compound; symmetry; case; theory; remark; result
Cr-Ni compound Cr4Ni; No. 69; (001) facet, 9.9 Å slab; DFT-r2SCAN; -; density of states within about 0.2 eV of the Fermi level 1.070 states/eV per atom
Ru-Pd-Zn-Ga compound RuPdZnGa; No. 216; (110) facet, 8.5 Å slab; DFT-r2SCAN; -; density of states within about 0.2 eV of the Fermi level 0.520 states/eV per atom
Pd-Ni compound Pd3Ni; -; (0001) slab, thickness of about 9 Å, with substitution of the outermost Pd by Co; SOGGA; -; "density of states within about 0.2 eV of the Fermi level 1.338 states/eV per atom; spin polarisation near the Fermi level -70.75 %; largest spin moment on one atom 1.963 μB"
BaPd4Ge4; I4/m; (001) surface, 9.5 Å film; DFT-HSE06; -; density of states within about 0.2 eV of the Fermi level 0.406 states/eV per atom
La3AuZn2; P4/mmm; (110) surface, 5.3 Å film; HISS; -; density of states within about 0.2 eV of the Fermi level 1.150 states/eV per atom
Ti-Mo-Al compound TiMo2Al; No. 216; (110) facet, 11.0 Å slab; WC; -; density of states within about 0.2 eV of the Fermi level 0.756 states/eV per atom
Au2AgZn; R-3m; (10-10) surface, 8.4 Å film; DFT-HSE06; doubtful: the cells may differ in a second way, such as a distortion that only some of them made, so their differences needn't come from the stated change; density of states within about 0.2 eV of the Fermi level 0.265 states/eV per atom
zirconium iron silicide Zr2FeSi2; No. 12; (010) facet, 5.8 Å slab; DFT-r2SCAN; -; "density of states within about 0.2 eV of the Fermi level 0.593 states/eV per atom; spin polarisation near the Fermi level -20.71 %; largest spin moment on one atom 2.629 μB"
Ca-Mg-Ag compound CaMg5Ag2; No. 71; (100) facet, 5.4 Å slab; AM05; doubtful; density of states within about 0.2 eV of the Fermi level 0.479 states/eV per atom
Sc-Ru-Cu compound Sc3Ru2Cu; No. 123; -; vdW-DF-C09; -; density of states within about 0.2 eV of the Fermi level 0.603 states/eV per atom
α-P2W; -; (010) facet, 9.4 Å slab; DFT-PBEsol; -; density of states within about 0.2 eV of the Fermi level 0.451 states/eV per atom
Hf-Pd-Au compound HfPd2Au; No. 123; -; DFT-PBEsol; -; "density of states within about 0.2 eV of the Fermi level 0.325 states/eV per atom; mean Fermi velocity 6.054 10⁵ m/s; shear modulus (Hill average) 60.30 GPa; Young's modulus (Hill average) 163.0 GPa; elastic constant C11 220.5 GPa; elastic constant C12 188.0 GPa"